DFT results

- Nb₂O₅ in the amorphous state, one Kr atom: r²SCAN+rVV10 (remark: not checked against measurements; a learned potential made the glass) binding energy at the deepest site in the host (free gas as zero, negative if bound, median across 5 cells) 0.30 eV, ZPE-corrected solution energy at the most stable site (relative to the free gas, negative if bound, median of 5 cells) 0.32 eV
- La₂Si₂O₇ in the amorphous state, one H2O molecule: r²SCAN+rVV10 (remark: not checked against measurements; a learned potential made the glass; for the intact gas, which may also react with the glass; in some cells counted from a lower form of the glass, or a lower site may be missing, or the energy may include a settling of the glass) binding energy at the deepest site in the host (free gas as zero, negative if bound, median across 5 cells) -1.07 eV, ZPE-corrected solution energy at the most stable site (relative to the free gas, negative if bound, median of 5 cells) -0.97 eV
- a-SiO₂ (normal density, bond-switching model), one HF molecule: rev-vdW-DF2 on r²SCAN+rVV10 geometries (remark: not checked against measurements; the glass is a bond-switching model) binding energy at the deepest site in the host (free gas as zero, negative if bound, median across 5 cells) -0.48 eV
- amorphous SiOₓ with x = 1.75 (modelled as Si40O70), one N2 molecule: r²SCAN on r²SCAN+rVV10 geometries (remark: not checked against measurements; the glass is a bond-switching model) binding energy at the deepest site in the host (free gas as zero, negative if bound, median across 5 cells) -0.08 eV